DFT results

The reaction H2O(g) → OH* + H* (dissociative adsorption) at two neighbouring atoms of a step's edge (bare Si and bare Si) on otherwise H-passivated Si(001)-2×1 surface with non-rebonded SB steps (in-plane supercell area 4.73 nm²) was studied in rev-vdW-DF2//r2SCAN+rVV10 (remark: not checked against measurements), where its adsorption energy before reaction (negative if bound) equals -0.99 eV and its reaction energy (from the separated reactants to the product) equals -2.84 eV.

Within HSE06-D3(BJ)//r2SCAN+rVV10 with a CCSD(T) cluster correction, the etch step (*O)SiF3 + H2(g) → *OH + SiHF3(g) (H2 breaking the last Si-O back bond; once the site has reacted with 1 HF) on α-quartz SiO2(0001) with a silanol number of 9.7 OH/nm² (all geminal) (A_cell = 1.44 nm²) (remark: not checked against measurements) is found to have an adsorption energy before reaction (negative if bound) of -0.10 eV, a reaction energy (from the separated reactants to the separated products) of 1.05 eV, a reaction energy (from the separated reactants to the adsorbed products, before desorption) of 0.67 eV and a desorption energy of the gaseous product of 0.38 eV.